{"formula": "ThCr2Si2-type BaRh2As2", "sg": "I4/mmm", "case": "Ru substituting for Rh, 25% Ru", "xc": "AM05", "density of states within about 0.4 eV of the Fermi level [states/eV per atom]": 0.567}
{"formula": "Ba2SrPt7B2", "sg": "C2/m", "case": "neutral vacancy on the Ba sublattice (VBa), 36-atom supercell", "xc": "BEEF-vdW", "density of states within about 0.4 eV of the Fermi level [states/eV per atom]": 0.287}
{"formula": "Ni", "sg": "R-3m", "case": "neutral interstitial H (H(i)), 27-atom supercell", "xc": "PBEsol", "remark": "doubtful: it relaxed to a cell whose proportions differ from the given one's by over 8%", "density of states within about 0.4 eV of the Fermi level [states/eV per atom]": 1.525, "spin polarisation near the Fermi level [%]": -66.69, "net spin moment of the cell [μB]": 16.51, "largest spin moment on one atom [μB]": 0.668}
{"formula": "RuPt5Ag4Cu4", "sg": "P1", "xc": "PBEsol", "density of states within about 0.4 eV of the Fermi level [states/eV per atom]": 0.639, "energy of mixing from Pt3Ag2Cu2 and Ru3Ag2Cu2 in the C2/m structure [meV/atom]": 7.218}
{"formula": "Cd4SnS4Se", "sg": "R3m", "case": "neutral Cd-on-S antisite (CdS) (site 1 of 4), 30-atom supercell", "xc": "TM", "density of states within about 0.4 eV of the Fermi level [states/eV per atom]": 0.212}
{"formula": "ZrTi2InB", "sg": "P2/m", "case": "Nb-for-Zr substitution (NbZr), 1-in-6 replacement", "xc": "LDA", "density of states within about 0.4 eV of the Fermi level [states/eV per atom]": 0.716}
{"formula": "ordered Ta1.5Nb1.5Pt", "sg": "R32", "xc": "MS2", "density of states within about 0.4 eV of the Fermi level [states/eV per atom]": 1.002}
{"formula": "Pt3AgCu2Al2", "sg": "Pmmm", "xc": "HSE06", "density of states within about 0.4 eV of the Fermi level [states/eV per atom]": 0.192}
{"formula": "Zr6BiSb", "sg": "Pm-3", "case": "As-for-Bi substitution (AsBi), 1-in-4 replacement", "xc": "PBEsol", "density of states within about 0.4 eV of the Fermi level [states/eV per atom]": 1.273}
{"formula": "TiNbFe4", "sg": "F-43m", "case": "Os-for-Fe substitution (OsFe), 1-in-16 replacement", "xc": "LDA", "density of states within about 0.4 eV of the Fermi level [states/eV per atom]": 1.445, "spin polarisation near the Fermi level [%]": -9.37}
{"formula": "Y2Rh5P2", "sg": "P4/mmm", "case": "Te-for-P substitution (TeP), 1-in-8 replacement", "xc": "HSE06", "density of states within about 0.4 eV of the Fermi level [states/eV per atom]": 0.312}
{"formula": "Pt4Zn3Al", "sg": "C2/m", "case": "Li-for-Zn substitution (LiZn) (next to 4 Al and 8 Pt), 1-in-12 replacement", "xc": "LDA", "remark": "doubtful", "density of states within about 0.4 eV of the Fermi level [states/eV per atom]": 0.208}
{"formula": "Ta4NbMo3", "sg": "Pmmm", "case": "neutral Ta-on-Nb antisite (TaNb), 32-atom supercell", "xc": "r2SCAN+SOC", "density of states within about 0.4 eV of the Fermi level [states/eV per atom]": 0.900}
{"formula": "NiAl6", "sg": "R-3", "xc": "OFR2", "density of states within about 0.4 eV of the Fermi level [states/eV per atom]": 0.369}
{"formula": "SrPd12", "sg": "Immm", "xc": "PBEsol", "remark": "doubtful: it relaxed to a cell whose proportions differ from the given one's by over 8%", "density of states within about 0.4 eV of the Fermi level [states/eV per atom]": 1.355}
{"formula": "La2SbTe3", "sg": "P4/nmm", "xc": "r2SCAN", "density of states within about 0.4 eV of the Fermi level [states/eV per atom]": 0.172}
{"formula": "Ba2MgAu", "sg": "R3m", "xc": "r2SCAN+SOC", "density of states within about 0.4 eV of the Fermi level [states/eV per atom]": 0.928}
{"formula": "Y2Pt4Al3Ge", "sg": "P-4m2", "case": "neutral vacancy on the Y sublattice (VY), 30-atom supercell", "xc": "PBEsol", "density of states within about 0.4 eV of the Fermi level [states/eV per atom]": 0.468}
{"formula": "NbCuAl2", "sg": "P4/mmm", "case": "Co-for-Cu substitution (CoCu), 1-in-8 replacement", "xc": "HISS", "density of states within about 0.4 eV of the Fermi level [states/eV per atom]": 0.200, "spin polarisation near the Fermi level [%]": -11.69, "net spin moment of the cell [μB]": 2.966, "largest spin moment on one atom [μB]": 2.346}
{"formula": "CoSn2", "sg": "I4/mcm", "case": "Bi-for-Co substitution (BiCo), 1-in-8 replacement", "xc": "SG4", "density of states within about 0.4 eV of the Fermi level [states/eV per atom]": 0.620}
{"formula": "1T-NbSe2", "case": "Pb-for-Nb substitution (PbNb), doped with 11.1% lead", "xc": "SOGGA", "remark": "doubtful: a reported test of magnetic order or of stability may not show what is said of it", "density of states within about 0.4 eV of the Fermi level [states/eV per atom]": 0.435}
{"formula": "Pd3Ag2Sn", "sg": "P2/m", "xc": "HSE06", "density of states within about 0.4 eV of the Fermi level [states/eV per atom]": 0.262}
{"formula": "Cr3Si-type Mo3Pt", "case": "vanadium-for-Mo substitution, 1-in-24 replacement", "xc": "r2SCAN+SOC", "density of states within about 0.4 eV of the Fermi level [states/eV per atom]": 0.967}
{"formula": "HfNbSn2S8", "sg": "P3m1", "case": "Br-for-S substitution (BrS) (site 7 of 8), 1-in-24 replacement", "xc": "optB86b-vdW", "remark": "doubtful: the cells may differ in a second way, such as a distortion that only some of them made, so their differences needn't come from the stated change", "density of states within about 0.4 eV of the Fermi level [states/eV per atom]": 0.307}
{"formula": "FeRh2S4", "sg": "I41/amd", "xc": "AM05", "density of states within about 0.4 eV of the Fermi level [states/eV per atom]": 0.569}
{"formula": "Nb2Mo4IrAl", "sg": "Pm", "case": "neutral Nb-on-Ir antisite (NbIr), 32-atom supercell", "xc": "PBEsol", "density of states within about 0.4 eV of the Fermi level [states/eV per atom]": 0.898}
{"formula": "Pd3B2", "sg": "R-3c", "xc": "BLYP", "density of states within about 0.4 eV of the Fermi level [states/eV per atom]": 0.193}
{"formula": "NbVP", "sg": "P31m", "case": "W substituting for V, 1 in 9", "xc": "AM05", "density of states within about 0.4 eV of the Fermi level [states/eV per atom]": 0.567}
{"formula": "ZrPd14Au", "sg": "P4/mmm", "case": "neutral interstitial O (O(i)), 32-atom supercell", "xc": "PBEsol", "density of states within about 0.4 eV of the Fermi level [states/eV per atom]": 1.158}
{"formula": "MgNi2AuN", "sg": "P4/mmm", "case": "Co-for-Mg substitution (CoMg), 1-in-6 replacement", "xc": "r2SCAN", "density of states within about 0.4 eV of the Fermi level [states/eV per atom]": 0.594, "spin polarisation near the Fermi level [%]": -7.81, "net spin moment of the cell [μB]": 2.41, "largest spin moment on one atom [μB]": 1.676}
{"formula": "Cu3Au-type TiPt3", "case": "Gd-for-Ti substitution (GdTi), 1-in-8 replacement", "xc": "r2SCAN", "density of states within about 0.4 eV of the Fermi level [states/eV per atom]": 0.463, "spin polarisation near the Fermi level [%]": 0.43, "net spin moment of the cell [μB]": 7.019, "largest spin moment on one atom [μB]": 6.992}
{"formula": "LaIrGa3", "sg": "Fmm2", "xc": "rMS-RPBEl", "density of states within about 0.4 eV of the Fermi level [states/eV per atom]": 0.555}